Computed values

1. Ti impurity in the Σ5 (001) twist GB of fcc Cu, most stable site, solute coverage of 1 atom per 0.64 nm²: DFT (r2SCAN) shortest Ti-Cu distance from the solute 2.64 Å, Bader charge of the Ti solute 1.40 e, Hirshfeld magnetic moment of the Ti solute 0.42 μB, Voronoi volume of the Ti solute 13.7 Å³
2. gas-phase reaction Zn(iPr)2 + NH3 → Zn(iPr)(NH2) + C3H8: r2SCAN-D4//PBE0-D3(BJ) (remark: not checked against measurements; the barrier from the reactants' complex may be much higher) activation enthalpy at 298 K (one step, from separated reactants) 93.8 kJ/mol
3. gaseous Mo(PMe3)2, name: bis(trimethylphosphine)molybdenum: B2GP-PLYP-D3(BJ)//ωB97X-D3(BJ) (remark: not checked against measurements) vertical ionization energy 4.01 eV, adiabatic ionization energy 3.93 eV
4. beta-Si3N4 [P63/m], As on Si's site, net spin 0 μB at charge +1 and 1 μB at charge 0: r2SCAN + one-dimensional multiphonon theory with HSE06 coupling (remark: one charge is never the lowest (negative U); such values missed their lab check badly, and real capture can be far faster) direct multiphonon capture cross-section at 300 K (hole capture at charge 0) 2e-18 cm²
5. LaF3 (0001) surface, ligand transfer F* + Si(CH3)4 → CH3* + SiF(CH3)3, which hands CH3 to a top La atom (originally bonded to 9 F), 1.33 nm² supercell: transition-state theory on RPBE//r2SCAN+rVV10 (remark: r2SCAN+rVV10 missed its lab check on barriers) log10 of the rate of crossing the barrier in s⁻¹ (from the gas at 1 Torr, per free site, 150 °C) -35.5, log10 of the rate of crossing the barrier in s⁻¹ (from the gas at 1 Torr, per free site, 250 °C) -28.6, log10 of the rate of crossing the barrier in s⁻¹ (from the gas at 1 Torr, per free site, 350 °C) -23.8
6. amorphous InGaZnO4, Zn atom (bonded to 4 O; 3.76 Å from the defect) at an O vacancy holding one H (charge +1; as H on metal; the missing O was bonded to 3 In and 1 Zn; nearest metals Zn at 1.8 Å, In at 2.1 Å, In at 2.4 Å, In at 2.5 Å and Ga at 3.6 Å): LAK on r2SCAN geometries (remark: such values missed their lab check; a learned potential made the glass) quadrupole coupling C_Q of ⁶⁷Zn 18.6 MHz
7. CH3OH adsorbed on Al-terminated γ-TiAl(110): detailed balance with unit sticking on r2SCAN+rVV10//rev-vdW-DF2 (remark: the same calculation in rev-vdW-DF2 missed its lab check on binding energies; the slab's lower magnetic state isn't used) log10 of the desorption rate constant in s⁻¹ (200 °C) 8.0, log10 of the desorption rate constant in s⁻¹ (300 °C) 9.3, log10 of the desorption rate constant in s⁻¹ (400 °C) 10.2
8. OH-terminated m-HfO2(-111) (terminal OH: 2.3 nm⁻², bridging OH: 2.3 nm⁻²), N atom (bonded to H and 2 C) of intact adsorbed imidazole, surface concentration Γ = 0.76 nm⁻²: HSE06 ΔSCF on r2SCAN+rVV10 geometries (remark: not checked against measurements) core-level N 1s binding-energy shift (relative to N bonded to H and 2 C in gaseous imidazole) 0.38 eV
9. clean SrO-terminated (001) surface of tetragonal SrTiO3, etch step CH3F(g) → CH3 (on 1 O) + F (on 2 Sr) (CH3F breaking its C-F bond), 1.21 nm² supercell: r2SCAN+rVV10 F-C distance at the transition state (a bond that the reaction breaks) 1.87 Å, lower bound on the transition state's imaginary frequency 591 cm-1
10. gaseous CH2BrI, name: bromoiodomethane: r2SCAN-D4//ωB97X-D3(BJ) (remark: not checked against measurements) adiabatic ionization energy (the cation is rearranged) 9.32 eV, adiabatic electron affinity (the anion is in loosely held pieces) 1.33 eV, anion vertical detachment energy (the anion is in loosely held pieces) 3.12 eV
11. gaseous Ta(NtBu)H2, name: (tert-butylimido)dihydridotantalum: ωB97X-D3(BJ) zero-point energy 3.784 eV
12. third intermediate in the aqueous cleavage of the Ge-O bond of Ge(OH)F2-OGe(OH)3 (a cluster model of GeO2) by H3PO4, 3 further explicit waters, etchant at 1 mol/L, associative path; at this point: adduct: B3LYP-D4/C-PCM Ge-O distance (bond to the leaving group) 2.038 Å